Computed values

| Compound | Space group | Case | Method | Strain along the (0001) plane normal [%] |
|---|---|---|---|---|
| InSbSe3 | R3m | -1.5% (0001) biaxial strain | r²SCAN+D3(BJ) | 1.451 |
| Zr4InAlN2 | P-6m2 | -2% (0001) biaxial strain | DFT (PBEsol) | 1.641 |
| Ba3SrNb2O9 | P-3m1 | +3% (0001) biaxial strain | DFT (PBE) | -3.355 |
| In4O4SeS | P-6m2 | -1% biaxial strain in the (0001) plane | r2SCAN meta-GGA | 0.948 |
| In4Te2SeS | P3m1 | -2% biaxial strain in the (0001) plane | PBE+D3(BJ) | 1.413 |
| Ge2As2Te5 | P-3m1 | -2% (0001) biaxial strain | rev-vdW-DF2 | 2.379 |
| LaY3O6 | R3 | +2.4% (0001) biaxial strain | DFT (PBEsol) | -2.452 |
| ZrSnSSe3 | P3m1 | -1% (0001) biaxial strain | PBE+D3(BJ) | 0.575 |